{"formula": "ordered MnSe0.75S0.25", "sg": "#215", "case": "at the lattice parameters of Mg4Se3S", "xc": "PBEsol", "second-order elastic constant C44 [GPa]": 19.61, "maximum local spin moment [μB]": 4.363, "isotropic Poisson ratio (VRH)": 0.336, "longitudinal sound velocity v_l (polycrystalline) [km/s]": 3.800, "S-wave velocity of the polycrystalline material [km/s]": 1.889, "elastic Debye temperature θ_D [K]": 215.2}
{"formula": "Cu3AgIn5", "sg": "#119", "xc": "PET-OMat-S (machine-learned potential)", "second-order elastic constant C44 [GPa]": 16.93, "isotropic Poisson ratio (VRH)": 0.353, "longitudinal sound velocity v_l (polycrystalline) [km/s]": 3.292, "S-wave velocity of the polycrystalline material [km/s]": 1.569, "elastic Debye temperature θ_D [K]": 190.6}